At the r2SCAN+rVV10 level, the reaction O-H* + HfCp2Me2 → O-Hf(C5H5)2Me* + CH4 (first ligand exchange) on α-cristobalite SiO2(101) with 4.9 single silanols per nm² (1.63 nm² cell) shows a TS distance between the H and C atoms that become bonded of 1.58 angstrom, a TS distance between the Hf and O atoms that become bonded of 2.45 angstrom, a TS bond length of the O–H bond that is cleaved of 1.05 angstrom, a TS bond length of the Hf–C bond that is cleaved of 2.45 angstrom and a lower bound on the size of the imaginary frequency along the reaction coordinate at the TS of 116 1/cm.